We ran DFT-PBEsol on Ag$_2$PdO$_2$ [#12] and found that its calculated band gap is 0.32 eV. When the (010) surface of Pb4SSe3 [C2/m] (10.7 Å film) is calculated with DFT (LDA), the ionization energy is 4.77 eV. When Co7Cu3 [P3m1] is calculated with DFT (r2SCAN), the density of states within about 0.4 eV of the Fermi level is 0.658 states/eV per atom, the spin polarisation near the Fermi level is -59.19 % and the largest spin moment on one atom is 1.791 μB. We ran AM05 on a neutral Sb-on-Mn antisite in LiMnSb [P4/nmm] (24-atom cell, from the pure elements) (remark: doubtful: it includes the strain energy of another functional's geometry) and found that its defect formation energy is 0.73 eV. When the point defect Te$_{\mathrm{Cl}}$ (site 1 of 2) in Rb$_4$HCl$_3$ [#65] (1/12 substitution) is calculated with hybrid DFT (HSE06), the calculated widest gap near the Fermi level is 3.838 eV, the calculated gap between filled and empty levels is 0.000 eV, the net spin moment of the cell is 1 μB and the largest spin moment on one atom is 0.521 μB. We ran WC on a (110)-oriented Pd$_2$Ni surface [#71] (10.8 Å thick film) and found that its net moment is 0.52 μB/atom. We ran DFT (r2SCAN) on the point defect Au$_{\mathrm{Cu}}$ (site 1 of 2) in luzonite Cu$_3$AsS$_4$ (1/12 substitution) and found that its density of states within about 0.4 eV of the Fermi level is 0.191 states/eV per atom. We ran DFT (r2SCAN) on the point defect Pb$_{\mathrm{Al}}$ in CoAl$_2$ [#123] (1/16 substitution) and found that its density of states within about 0.4 eV of the Fermi level is 0.439 states/eV per atom. When a (100)-oriented Ca$_2$Pt$_2$In surface [#15] (19.3 Å thick film) is calculated with r2SCAN+SOC, the calculated band gap is 0.00 eV. We ran rev-vdW-DF2 on Ta$_2$MoS$_5$Se [#8] (remark: doubtful: it includes the strain energy of another functional's geometry) and found that its energy of formation is -1.09 eV/atom. When TaCoTe$_5$ [#63] is calculated with rVV10 (remark: without LO-TO splitting), the top optical phonon is 226 cm-1. We ran DFT (r2SCAN) on Ni$_2$Al$_5$ [#15] and found that its density of states within about 0.4 eV of the Fermi level is 0.280 states/eV per atom. We ran DFT-PBEsol on a (010)-oriented BaSr$_2$Ga$_2$Si$_2$ surface [#71] (12.1 Å thick film) and found that its density of states within about 0.2 eV of the Fermi level is 0.589 states/eV per atom. When Zr6Bi2SbO6 [Fmmm] is calculated with DFT-PBEsol (remark: doubtful: it relaxed to a cell whose proportions differ from the given one's by over 8%), the energy of formation is -2.31 eV/atom. We ran DFT (LDA) on CrAl [#62] and found that its largest spin moment on one atom is 0.000 μB. We ran vdW-DF3-opt1 on Ni12Sn3Bi [P4/mmm] and found that its density of states within about 0.4 eV of the Fermi level is 0.624 states/eV per atom. When the (11-20) surface of LaYSeS [R3m] (16.1 Å film) is calculated with DFT (r2SCAN), the surface energy is 1.07 J/m2. We ran DFT (r2SCAN) on a (100)-oriented Cu$_2$SiS$_3$ surface [#44] (10.9 Å thick film) and found that its ionization energy is 5.43 eV. We ran DFT-PBEsol on the point defect Si$_{\mathrm{Ge}}$ (site 3 of 3) in Sr$_2$Zn$_3$InGe$_4$ [#115] (x_Si = 12.5%) (remark: doubtful: the k-mesh, or the interpolation on it, may be too coarse) and found that its density of states within about 0.4 eV of the Fermi level is 0.184 states/eV per atom. We ran hybrid DFT (HSE06) on a (11-20)-oriented CoAg surface [#156] (8.1 Å thick film) (remark: doubtful: the cells may be in different spin or electronic states, so their differences needn't come from the stated change) and found that its density of states within about 0.2 eV of the Fermi level is 0.262 states/eV per atom, its spin polarisation near the Fermi level is -9.57 % and its largest spin moment on one atom is 2.218 μB. When the neutral point defect Va$_{\mathrm{Ti}}$ in VTiTaC$_3$ [#156] (periodic cell with 24 atoms) is calculated with TM, the density of states within about 0.4 eV of the Fermi level is 0.335 states/eV per atom. We ran hybrid DFT (HSE06) on the point defect Pt$_{\mathrm{Rh}}$ (site 4 of 4) in ScNb$_2$Rh$_9$ [#123] (x_Pt = 5.56%) and found that its density of states within about 0.4 eV of the Fermi level is 0.483 states/eV per atom. We ran hybrid DFT (HSE06) on the neutral point defect Zr$_{\mathrm{i}}$ in ZrRh$_8$Sb$_2$ [#71] (33-atom cell, μ$_i$ = μ$_i$(pure element)) (remark: doubtful: it includes the strain energy of another functional's geometry) and found that its defect formation energy is -3.37 eV. When SnGe$_3$Pb$_5$C [#160] is calculated with hybrid DFT (HSE06) (remark: doubtful: it includes the strain energy of another functional's geometry), the energy of formation is 0.55 eV/atom. When the neutral point defect Na$_{\mathrm{i}}$ in NaTi$_5$Se$_8$ [#12] (28-atom cell, μ$_i$ = μ$_i$(pure element)) is calculated with MS0 (remark: doubtful: it includes the strain energy of another functional's geometry), the defect formation energy is -0.43 eV. When Hf$_3$TiN$_4$Se$_2$ [#8] is calculated with DFT (r2SCAN), the density is 9.113 g/cm³, the mean distance to the nearest neighbour is 2.212 Å, the lattice constant a is 14.53 Å, the lattice constant b is 3.575 Å, the lattice constant c is 6.165 Å and the β of the conventional cell is 114.8 °. We ran DFT-PBEsol on SiC [#136] and found that its bulk modulus is 206 GPa. Experiment gives SiC (phase not stated) a bulk modulus of 224 GPa. When the neutral point defect Te$_{\mathrm{i}}$ in KTlTe$_5$ [#8] (periodic cell with 28 atoms) is calculated with DFT-PBEsol, the largest shift of a host atom is 2.165 Å. When SrZn$_2$F$_6$ [#12] is calculated with hybrid DFT (HSE06), the shortest distance between two atoms is 1.971 Å. When Co2Ge [Pnma] is calculated with DFT-PBEsol, the density of states within about 0.4 eV of the Fermi level is 1.123 states/eV per atom, the spin polarisation near the Fermi level is -15.26 % and the largest spin moment on one atom is 0.506 μB. When Mg4Ge2SnSiN8 [C2] is calculated with DFT (LDA), the hole mass (harmonic mean over directions) is 0.676 m_e. When a (010)-oriented CsAuS surface [#63] (8.4 Å thick film) is calculated with HISS, the calculated band gap is 2.86 eV.